Simulation summary

## Rh (fcc) sigma-3 (112)[1-10] symmetric tilt grain boundary containing Ge, A = 0.71 nm² per solute
RPBE results
remark: the same calculation in r2SCAN missed its lab check
segregation energy from a substitutional site in bulk Rh (negative if bound) (most stable site): -0.31 eV